## a-Ta2O5 with an OH site density of 4.7 sites/nm², MoCl5 adsorbed on a full inhibitor layer of acetylacetone (enol) (bound by Hacac + OH* → C5H7O2* + H2O; 3.1 per nm²), 1.27 nm² surface unit cell
transition-state theory on r2SCAN+rVV10 results
remark: not checked against measurements; one patch of a glass that a learned potential made; the slab has a lower form; with estimated vibrations
Arrhenius activation energy for molecular desorption (400 °C): 0.94 eV
log10 of the pre-exponential factor for molecular desorption in s⁻¹ at 400 °C: 16.9
common logarithm of k_des in s⁻¹ for the molecularly adsorbed species leaving intact at 250 °C: 7.8
common logarithm of k_des in s⁻¹ for the molecularly adsorbed species leaving intact at 400 °C: 9.9
common logarithm of k_des in s⁻¹ for the molecularly adsorbed species leaving intact at 550 °C: 11.1

## single Hf atom on freestanding h-BN monolayer with a 21.8° tilt grain boundary of pentagon-heptagon (5-7) pairs containing B-B bonds
r2SCAN+rVV10 results
remark: not checked against measurements; an electronic state is unsure; from below, a trap on the path costs more to leave
through-layer migration barrier for an atom landing on the upper face, relative to its landing site: 2.63 eV
ΔE‡ for upward passage through the sheet, relative to the landing site on the lower face: 2.36 eV